Calculated properties

PBE0-D3(BJ)/SMD//B3LYP-D4 predicts that the aqueous cleavage of the Si-Si bond of SiH(SiH3)2-SiH3 (a cluster model of silicon) by two HF (3 further explicit waters, etchant at 1 mol/L, its parts already together, associative path) (remark: this method missed its lab check; the change with temperature is unreliable) has a log10 of the reaction rate per bond in 1/s from the Eyring equation at 80 °C with the preassociated etchant complex at 1 M of -9.2.

HSE06 ΔSCF on r2SCAN+rVV10 geometries predicts that a Sc atom (bonded to 15 C) of gaseous tris(methylcyclopentadienyl)scandium (Sc(MeCp)3) (free molecule) (remark: its lab check passed, but lacked some of these elements; its calibration, in a metal, may not carry over; less sure for a transition metal in a compound) has a Sc 2p3/2 XPS binding energy on the vacuum scale with single-line experimental calibration of 405.39 eV.

r2SCAN gives H<sub>i</sub> in β-trisilicon tetranitride (charge -1, Cs symmetry, local vibrational mode: the highest of 3) a harmonic frequency shift on replacing the defect's hydrogen with deuterium of -584.5 cm^-1 and a harmonic frequency ratio r = ω(H)/ω(D) for deuterium substitution of the defect's hydrogen of 1.392.

ωB97M-V//r2SCAN+rVV10 gives (1-ethyl-1,4-cyclohexadiene)(ethylbenzene)ruthenium adsorbed on amorphous SiO<sub>2</sub> with 4.1 OH/nm² (1.45 nm² surface unit cell) (remark: not checked against measurements; one patch of a glass that a learned potential made; the reference surface relaxed to a lower form; the slab has a lower form) a molecular adsorption energy (negative if bound) of -1.37 eV.